Simulation summary

Crystal & Space group & Case & experiment & Functional & Remark & Result \\
\hline
hexagonal TaCrGe & P-62m, #189 & - & - & PET-OMat-S (machine-learned potential) & - & elastic constant C44 133.7 GPa; Poisson's ratio (Hill average) 0.290; longitudinal speed of sound in a polycrystal 5.459 km/s; transverse speed of sound in a polycrystal 2.968 km/s; elastic Debye temperature 402.4 K \\
tetragonal V5Te4 & I4/m, #87 & [001]–[110] shear strain: +2.25% & - & GGA-PBEsol & - & density of states within about 0.2 eV of the Fermi level 0.682 states/eV per atom; spin polarisation near the Fermi level -5.77 %; largest spin moment on one atom 0.108 μB; energy relative to the unstrained cell 1.346 meV/atom; shear stress 0.963 GPa \\
orthorhombic WMo3VC5 & Amm2, #38 & -1% uniaxial strain parallel to [001] & - & r²SCAN & - & lattice constant a 2.806 Å; lattice constant b 2.912 Å; lattice constant c 24.79 Å; density 9.554 g/cm³; mean distance to the nearest neighbour 2.168 Å; shortest distance from W to its first shell of neighbours 2.181 Å \\
Si5Ge4Sn & Imm2 & +2.4% uniaxial strain along [001] & - & GFN1-xTB (tight binding) & - & volume 23.9 Å³ per atom \\
monoclinic C8H6S2 & P2_1/c, #14 & -0.75% uniaxial strain parallel to [001] & - & PET-OMat-S+D3(BJ) (machine-learned potential) & - & energy relative to the unstrained cell -0.021 meV/atom; uniaxial stress, positive in tension 0.018 GPa \\
double perovskite MgLa2GeO6 & - & -3% equibiaxial strain in (0001), other strain components zero & - & HSE & - & mean electron mass 0.83 electron masses \\
rhombohedral Zr2Au2C & R-3m, #166 & - & - & HSE & - & volume 17.4 Å³ per atom \\
monoclinic ScHOSe & P2_1/m, #11 & cell parameters taken from LuHOSe & - & r²SCAN & - & mean distance to the nearest neighbour 1.740 Å; mean distance from the Sc site to its 3 nearest neighbours 2.264 Å \\
monoclinic Zn2P2O7 & P2_1/c, #14 & - & - & MS1 & - & mean electron mass 0.43 electron masses \\
orthorhombic CoNi4Cu3 & Cmm2, #35 & - & - & MVS & - & net moment 0.55 μB per atom \\
V4AlSn & I422 & on the lattice of Ta4AlSn & - & GGA-PBEsol & - & bulk modulus 58 GPa \\
21R-SiC & - & [1-100]–[11-20] shear strain: +4.5% & unstrained SiC (21R, R3m): band gap = 2.86 eV (exciton energy gap, at 4.2 or 6 K) & HSE & - & calculated band gap 2.33 eV \\
trigonal TlCdSbBr6 & P312, #149 & - & - & r²SCAN & - & energy of formation -0.99 eV per atom \\
ZrCr6Ge6 & P6/mmm & - & - & MS-PBEl & - & density of states within about 0.4 eV of the Fermi level 0.698 states/eV per atom \\
tetragonal CoAu4Ni2Cu & P4mm, #99 & - & - & EAM (force field) & - & lowest optical phonon at the zone centre (negative if imaginary) 44.68 cm⁻¹ \\
monoclinic Ag2MgSnSTe3 & Cc, #9 & cell parameters taken from Ag2CdSnSTe3 & - & HSE & - & calculated smallest direct gap 0.823 eV \\
rhombohedral Mn4C3O & R-3m, #166 & - & - & HSE & - & net moment 1.67 μB per atom \\
Sr2GaSe4 & P21/c & - & - & GGA-PBEsol & - & lowest optical phonon at the zone centre (negative if imaginary) 24.18 cm⁻¹ \\
monoclinic ZrTi2SnS8 & C2/m, #12 & - & - & r²SCAN & - & density of states within about 0.4 eV of the Fermi level 0.124 states/eV per atom \\
SrCaFeN2 & C2/m & - & - & HSE & - & net moment 0.00 μB per atom \\
rhombohedral ordered Hf0.25Zr0.25Ti0.5N & R3m, #160 & under 6 GPa pressure & - & GGA-PBEsol & - & volume 10.3 Å³ per atom \\
monoclinic ordered Cd0.2Zn0.8Se0.6Te0.4 & Cm, #8 & biaxial ε∥ = +0.8%, (001) plane & - & GGA-PBEsol & doubtful & hole mass (harmonic mean over directions) 0.188 m_e \\
tetragonal TaPd7 & I4/mmm, #139 & - & - & DFT-LDA & doubtful: it includes the strain energy of another functional's geometry & energy of formation -0.32 eV per atom \\
GeSi6C6Sn & R3m & - & - & LAK & - & calculated band gap 0.00 eV \\